DFT results

| Crystal | Symmetry | Functional | E_f [eV atom⁻¹] |
|---|---|---|---|
| Y2CuN | Cmcm | r2SCAN meta-GGA | -0.99 |
| RbLi6SbO6 | R-3m | r2SCAN meta-GGA | -2.01 |
| Ti2MoAu2 | Cmmm | r2SCAN meta-GGA | -0.32 |
| Sc5Ir2Ga5 | Immm | r2SCAN meta-GGA | -0.81 |
| KNiPdBr6 | C2 | r²SCAN+U+rVV10 | -0.77 |
| YNbO4 | C2/m | r2SCAN meta-GGA | -3.35 |
| LaAu3Sb2 | P-1 | r2SCAN meta-GGA | -0.53 |
| MgRu5Ga6 | Immm | r2SCAN meta-GGA | -0.35 |
| KVO2(HPO4) | Pbca | r2SCAN meta-GGA | -2.30 |
| C2H7GdO8S | P-1 | r²SCAN+rVV10 | -1.45 |
| Cs3CdH5 | I4/mcm | r2SCAN meta-GGA | -0.27 |
| CrCoGe | Pnma | r2SCAN meta-GGA | -0.12 |